First-principles data

r²SCAN gives the Mg_Si-Ti_Si complex in 4H-SiC [P63mc] (4H polytype, charge -2, C1 symmetry, local vibrational mode: the 3rd highest of 5, mostly of atoms other than the defect's Mg, in a phonon gap) (remark: its lab check passed, but had no case like this) a ²⁴Mg → ²⁶Mg isotope shift of the harmonic frequency (defect Mg atom substituted) of -2.1 cm-1.
r²SCAN predicts that the B_Ga-S_N complex in GaN (charge +1, Cs symmetry, local vibrational mode: the highest of 8) has a harmonic vibrational frequency shift on substituting ¹⁰B for the defect's ¹¹B of 23.8 cm-1.